DFT results

compound, case, functional, remark, quadrupole interaction constant C_Q of the ⁷¹Ga nucleus [MHz]
non-crystalline InGaZnO4 formed by cooling at 3 kelvin per picosecond, "Ga atom (bonded to 5 O; 3.95 Å from the defect) at an O vacancy (charge +2; the missing O was bonded to 1 In, 1 Ga and 1 Zn; nearest metals Zn at 2.3 Å, Zn at 2.8 Å, Ga at 3.0 Å, Ga at 3.0 Å and In at 3.2 Å)", LAK on r²SCAN geometries, such values missed their lab check; a learned potential made the glass, -12.2